Simulation summary

Within PBE+D3(BJ), a two-dimensional (2D) nanosheet of MoSSe (space group P6_3mc) (2-layer-thick film) (remark: doubtful) is found to have an ionization energy of 4.5 eV.
Within DFT-PBE, MnB2VO6 (space group R-3) is found to have an electronic density of states near the Fermi level (within about 0.4 eV) of 0.361 states/eV per atom, a spin polarisation of the electronic states near the Fermi level of 99.97 % and a maximum local spin moment of 3.884 μB.